Computed values

NbTaO5 (space group C2), neutral missing O atom (site 1 of 6), 28-site supercell, all Δμ = 0 relative to the elemental phases by optB88-vdW (remark: doubtful: it includes the strain energy of another functional's geometry) => E_f 6.64 eV
ordered NbAs0.5P0.5 (space group Cm), neutral missing P atom (site 2 of 2), 24-site supercell, all Δμ = 0 relative to the elemental phases by optB88-vdW (remark: doubtful: it includes the strain energy of another functional's geometry) => E_f 4.33 eV
InAu2Y2 (space group P4/mbm), neutral missing Y atom, 30-site supercell, all Δμ = 0 relative to the elemental phases by r2SCAN+SOC => E_f 3.29 eV
Al2In2NP3 (space group Pmm2), neutral missing Al atom, 32-site supercell, all Δμ = 0 relative to the elemental phases by r2SCAN+rVV10 => E_f 5.70 eV
silicon carbide (space group Amm2), neutral Si-on-C antisite defect (next to 1 C), supercell of 48 atoms, under carbon-rich conditions by optB88-vdW (remark: doubtful: it includes the strain energy of another functional's geometry) => E_f 1.51 eV
BiHgAs (space group P3m1), neutral missing Hg atom, 27-site supercell, all Δμ = 0 relative to the elemental phases by HSE06 (remark: doubtful: it includes the strain energy of another functional's geometry) => E_f 0.12 eV
La4Ba2Sb3O2 (space group I4/mmm), neutral native O interstitial, 33-site supercell, all Δμ = 0 relative to the elemental phases by GGA-PBEsol => E_f -3.76 eV
Ac2MgO4 (space group I4/mmm), neutral missing O atom (next to 2 Mg), 35-site supercell, all Δμ = 0 relative to the elemental phases by LDA (remark: doubtful: it includes the strain energy of another functional's geometry) => E_f 6.71 eV
SnSi5 (space group Cmc2_1), neutral native Sn interstitial, supercell of 36 atoms, under tin-rich conditions by HSE06 (remark: doubtful: it includes the strain energy of another functional's geometry) => E_f 1.72 eV
LaScC (space group Pmmn), neutral N interstitial, 36-atom cell, from the pure elements by MACE-MPA-0 (machine-learned potential) => E_f -2.42 eV
Mg3Cd3S5Te (space group Cm), neutral Mg-on-Cd antisite (site 3 of 3), 36-atom cell, from the pure elements by PBEsol+D3 (remark: doubtful: it includes the strain energy of another functional's geometry) => E_f -1.54 eV
ScZrRh6 (space group P4/mmm), neutral Rh vacancy (site 2 of 2), 32-atom cell, from the pure elements by GGA-PBEsol => E_f 2.25 eV
NiPd3Si4 (space group Pm), neutral missing Pd atom (site 2 of 3), 32-site supercell, all Δμ = 0 relative to the elemental phases by r²SCAN => E_f 2.37 eV
AuSbS2 (space group P-1), neutral S vacancy (2-fold site), 32-atom cell, from the pure elements by r²SCAN (remark: doubtful: it includes the strain energy of another functional's geometry) => E_f 1.08 eV
Zn7Se6Te (space group Imm2), neutral Zn vacancy (site 4 of 4), 28-atom cell, from the pure elements by TM (remark: doubtful: it includes the strain energy of another functional's geometry) => E_f 3.01 eV
PtZr4Si (space group P4/mcc), neutral Pt-on-Zr antisite defect, 24-site supercell, all Δμ = 0 relative to the elemental phases by LDA (remark: doubtful: it includes the strain energy of another functional's geometry) => E_f 0.02 eV
Al2GaBP4 (space group P3m1), neutral Ga-on-P antisite defect (next to 1 B), 32-site supercell, all Δμ = 0 relative to the elemental phases by MACE-MPA-0 (machine-learned potential) => E_f 1.40 eV
Cr2FeGaN (space group P4/mmm), neutral Fe vacancy, 30-atom cell, from the pure elements by GGA-PBEsol (remark: doubtful) => E_f 0.80 eV
In2LaKCl6 (space group R3), neutral missing Cl atom (site 1 of 2), 30-site supercell, all Δμ = 0 relative to the elemental phases by LDA (remark: doubtful: it includes the strain energy of another functional's geometry) => E_f 4.36 eV
In2Pt5Rh (space group Pbam), neutral Pt-on-Rh antisite defect, 32-site supercell, all Δμ = 0 relative to the elemental phases by HSE06 (remark: doubtful: it includes the strain energy of another functional's geometry) => E_f -0.32 eV
In4NP3 (space group P3m1), neutral missing P atom (site 1 of 3), 32-site supercell, all Δμ = 0 relative to the elemental phases by r²SCAN => E_f 2.40 eV
Sn7Nb10 (space group P-31m), neutral interstitial O atom, supercell of 34 atoms, under tin-rich conditions by r2SCAN+rVV10 => E_f -2.39 eV
Cu3KRb2As2 (space group R-3m), neutral K-on-Rb antisite defect, 32-site supercell, all Δμ = 0 relative to the elemental phases by HSE06 (remark: doubtful: it includes the strain energy of another functional's geometry) => E_f -0.15 eV
PtRh5 (space group P-62m), neutral Rh-on-Pt antisite defect, supercell of 36 atoms, under rhodium-rich conditions by r2SCAN+rVV10 (remark: doubtful: it includes the strain energy of another functional's geometry) => E_f 0.30 eV